compound	case	theory	remark	BE(Ga 2p3/2) relative to E_vac of the surface prior to adsorption (single-line experimental calibration) [eV]
beta-Ga₂O₃ (010) (clean surface)	surface Ga atom (bonded to 3 O, and to S of the adsorbate; 0.1 Å below the adsorbate-free surface's top heavy atom) beside intact adsorbed EtSH, coverage 0.73 per nm²	PBEsol ΔSCF on r²SCAN+rVV10 geometries	its lab check passed, but had no case like this; the surface is metastable, as it has a lower form; its calibration, in a metal, may not carry over; at best metastable, as a reacted form is lower	1122.78
bare GaN(10-10)	surface Ga atom (bonded to 3 N, and to C of the adsorbate; 0.2 Å above the adsorbate-free surface's top heavy atom) beside reacted SiHMe3 (split into C2H7Si (on N) and CH3 (on Ga)), coverage 1.01 per nm²	HSE06 ΔSCF on r²SCAN+rVV10 geometries	its lab check passed, but had no case like this; its calibration, in a metal, may not carry over; other products may be lower	1121.83
GaAs(110) (clean surface)	surface Ga atom (bonded to 3 As, and to Co of the adsorbate; 0.3 Å below the adsorbate-free surface's top heavy atom) beside intact adsorbed CoCp(CO)2, coverage 0.74 per nm²	PBEsol ΔSCF on r²SCAN+rVV10 geometries	its lab check passed, but had no case like this; its calibration, in a metal, may not carry over	1121.78